{"compound": "TaVW3", "space_group": "Cmcm", "method": "r²SCAN", "colour CIELAB (L*)": 80, "colour CIELAB (a*)": 1, "colour CIELAB (b*)": 1, "colour CIELAB (C*)": 2}
{"compound": "Ta₄Nb₃Pt", "space_group": "No. 123", "method": "r²SCAN", "colour CIELAB (L*)": 82, "colour CIELAB (a*)": 0.00, "colour CIELAB (b*)": 4, "colour CIELAB (C*)": 4}
{"compound": "CaMgGa₄", "space_group": "No. 71", "method": "r²SCAN", "colour CIELAB (L*)": 85, "colour CIELAB (a*)": -1, "colour CIELAB (b*)": -2, "colour CIELAB (C*)": 3}
{"compound": "Sr3Ag2Au9", "space_group": "Immm", "method": "r²SCAN", "colour CIELAB (L*)": 80, "colour CIELAB (a*)": 3, "colour CIELAB (b*)": 11, "colour CIELAB (C*)": 12}
{"compound": "Ti3Ir2Au3", "space_group": "P-62m", "method": "r²SCAN", "colour CIELAB (L*)": 78, "colour CIELAB (a*)": -1, "colour CIELAB (b*)": 3, "colour CIELAB (C*)": 3}
{"compound": "Sr₂In", "space_group": "No. 62", "method": "r²SCAN", "colour CIELAB (L*)": 80, "colour CIELAB (a*)": -6, "colour CIELAB (b*)": 7, "colour CIELAB (C*)": 9}
{"compound": "HfBeSi", "space_group": "P63/mmc", "method": "r²SCAN", "colour CIELAB (L*)": 76, "colour CIELAB (a*)": 0.00, "colour CIELAB (b*)": 2, "colour CIELAB (C*)": 2}
{"compound": "Pd₂In", "space_group": "No. 12", "method": "r²SCAN", "colour CIELAB (L*)": 81, "colour CIELAB (a*)": 0.00, "colour CIELAB (b*)": 7, "colour CIELAB (C*)": 7}
{"compound": "Ca3YAu4", "space_group": "Im-3m", "method": "r²SCAN", "colour CIELAB (L*)": 70, "colour CIELAB (a*)": 21, "colour CIELAB (b*)": 1, "colour CIELAB (C*)": 21}
{"compound": "Mn₃ZnC", "space_group": "No. 221", "method": "r²SCAN", "colour CIELAB (L*)": 75, "colour CIELAB (a*)": -2, "colour CIELAB (b*)": -4, "colour CIELAB (C*)": 5}
{"compound": "AgPdSe₃", "space_group": "No. 12", "method": "r²SCAN", "colour CIELAB (L*)": 74, "colour CIELAB (a*)": 0.00, "colour CIELAB (b*)": 9, "colour CIELAB (C*)": 9}
{"compound": "Hf₂PdCu₃Al₂", "space_group": "No. 156", "method": "r²SCAN", "colour CIELAB (L*)": 74, "colour CIELAB (a*)": 1, "colour CIELAB (b*)": 1, "colour CIELAB (C*)": 1}